According to MS-B86bl, Al3CrGe2La3 (P31m) has a D(E) averaged from about 0.4 eV below to about 0.4 eV above EF of 0.355 states/eV per atom, a spin polarization near the Fermi level of -8.89 % and a largest on-site spin moment of 3.082 μ_B.

According to DFT-r2SCAN, a neutral missing Cs atom in CsNa2SbSe4 (I-42m) (periodic cell with 32 atoms) (remark: doubtful: the moment doesn't fit the electron count, so bands are partly filled on this k-mesh) has a total magnetization of the cell of 0.836 μ_B and a largest on-site spin moment of 0.081 μ_B.

At the PBEsol+DMFT level, the (010) surface of La2Mn2CGe2 (C2/m) (8.2 Å film) shows a maximum PM-phase persistent d-shell moment of 2.731 μ_B and a max. instantaneous d moment of 3.078 μ_B.

At the DFT-r2SCAN level, the (11-20) surface of RbMgCrBr6 (P312) (10.0 Å film) shows a conduction band minimum below the vacuum level of 5.5 eV.